Computed values

Ca2PtAu (Fm-3m), sodium replacing calcium, sublattice concentration 1/16 by HSE06 (remark: doubtful: it includes the strain energy of another functional's geometry) → substitution energy 0.96 eV
Cd2HgS2Se (Cmc2_1), gallium replacing mercury, sublattice concentration 1/6 by r2SCAN → substitution energy -0.28 eV
HgBa2CuO4 (P4/mmm), gold replacing copper, sublattice concentration 1/4 by PET-MAD-S 1.6 (machine-learned potential) → substitution energy 1.86 eV
Na2ScSbTe4 (P2/m), Pb substituting for Sb, 1 in 4 by PET-OMat-S (machine-learned potential) → substitution energy -0.35 eV